First-principles data

normal As–As bond plus one extra O atom near the interface of Al₂O₃ with As-terminated In₀.₅Ga₀.₅As(001), 1.2 Å deep in In₀.₅Ga₀.₅As, interface 1, top As-terminated In₀.₅Ga₀.₅As(001)/Al₂O₃ interface by HSE (remark: one site in one model; one charge is only metastable; this method missed its lab check) -> energy of the +2/+1 transition level relative to the valence-band edge of In₀.₅Ga₀.₅As -0.29 eV